Simulation summary

Calculations on RuCa6O8 (space group Fm-3m) with r2SCAN meta-GGA yield a net spin moment of 0.00 Bohr magnetons per atom. With r2SCAN meta-GGA, we obtain for ThP2O7 (space group P2_1) an atomic volume of 17.3 A^3/atom. Calculations on CdMgCa3O5 (space group Cm) with a search for surface states (r²SCAN) (remark: may differ on a face or cut of like energy) yield a calculated portion of the bandgap spanned by surface states of 0.29 eV, a calculated intrusion of filled surface bands into the bulk gap of 0.00 eV and a calculated in-gap extent of unoccupied surface states below the bulk CBM of 0.29 eV. Calculations on Nb4Sn7O24 (space group P2/m) with r2SCAN meta-GGA yield a net spin moment of 0.00 Bohr magnetons per atom. Calculations on HfCa3P2Se2 (space group R-3m) with GLLB-SC yield a calculated difference between the direct and fundamental band gaps (GLLB-SC) of 0.96 eV. With r2SCAN meta-GGA, we obtain for Al2Ga6ZnTi2Hf (space group Pmmm) an atomic volume of 15.6 A^3/atom. Calculations on Sc8CsGe2S8 (space group P2/m) with r2SCAN meta-GGA yield a shear modulus G of 29 GPa and a tensile modulus of 72 GPa. With r2SCAN meta-GGA, we obtain for AlSbO4 (space group I4_1md) a shear modulus G of 131 GPa and a tensile modulus of 328 GPa. With HSE06, as a correction to r²SCAN+rVV10, we obtain for a (0001)-oriented AlSe surface (space group P6_3/mmc) an ionisation potential at the HSE06 level of 5.60 eV and a HSE06 electron affinity of the most stable surface of 3.98 eV. With HSEsol, we obtain for Mg11GeTe8Se4 (space group P1) an atomic volume of 30.7 A^3/atom. Calculations on ZrS2 (space group P6_3/mmc) with r²SCAN+rVV10 yield an atomic volume of 22.4 A^3/atom. With r²SCAN+rVV10, we obtain for Sn4MoBa12P10Cl (space group P1) a calculated VBM–CBM gap of 0.67 eV. Calculations on CuGa2O6P (space group C2/m) with HSE06 hybrid DFT yield a net spin moment of 0.00 Bohr magnetons per atom. With r2SCAN meta-GGA, we obtain for Cu2AcSi2 (space group I4/mmm) a net spin moment of 0.00 Bohr magnetons per atom. Calculations on the (210) surface of Ca3CdSe4 (space group Pm-3m) with r²SCAN+rVV10 yield a γ_surf of 0.78 J/m^2. With r2SCAN meta-GGA, we obtain for Ag3O5S (space group Cc) a crystallographic density D_x of 5.52 g/cm³, an E_compound − E_competing phases of 82 meV/atom and a cohesion energy of 3.59 eV per atom. With HSE06 hybrid DFT, we obtain for KBaWN3 (space group Cmce) a calculated E_g^dir of 3.10 eV, a calculated band-gap energy (incl. SOC) of 3.03 eV, a crystallographic density D_x of 5.54 g/cm³ and an E_compound − E_competing phases of -98 meV/atom. With G₀W₀@r²SCAN, we obtain for Nb5V7O30 (space group P2) a calculated fundamental band gap from G₀W₀ of 3.13 eV. With r2SCAN meta-GGA, we obtain for hydrogen at an interstitial site in Mg23Tb6 (space group Fm-3m) (remark: 4f moments left out) a H–host binding energy for a single guest atom of 0.87 eV, a relaxation volume of one H interstitial of 0.8 Å^3 and a ΔM_tot of the cell on adding one H atom of 0.00 μ_B. With PBE0, we obtain for ordered LiYSc0.5Al0.5PN4 (space group P-4) a net spin moment of 0.00 Bohr magnetons per atom. Calculations on Rh7Ru5 (space group R-3m) with r2SCAN meta-GGA yield a ΔE_f of 0.01 eV per atom. With r²SCAN+rVV10, we obtain for a (201)-oriented RhAcO3 surface (space group Pnma) (remark: from the mean of two faces 0.8 eV apart) a depth of the valence band maximum below the vacuum level in semilocal DFT of 3.77 eV and an electron affinity χ from a semilocal functional of 3.07 eV. With the study of doping limits (r²SCAN, against HSE06's band edges), we obtain for Ca7HgO8 (space group Fm-3m) a lowest Fermi level attainable by p-type doping, referenced to the VBM of 0.05 eV and an n-type doping limit (E_CBM − E_F) of 0.93 eV. With r2SCAN meta-GGA, we obtain for a (11-2)-oriented TaRuSr2O6 surface (space group P2_1/c) a γ_surf of 1.43 J/m^2.